bare Au(111), surface Au atom (bonded to 2 H and 9 Au; 0.2 Å above the adsorbate-free surface's top heavy atom) beside the adsorbed product of the step H2 → H* + H* (H2 dissociates at a bond to H), coverage 0.86 per nm² by r²SCAN+rVV10 (remark: the real surface's full reconstruction is left out; the product may have lower forms) -> shortest bond length Au-H 1.88 Å, longest bond length Au-H 1.89 Å, shortest bond length Au-Au 2.85 Å, longest bond length Au-Au 3.09 Å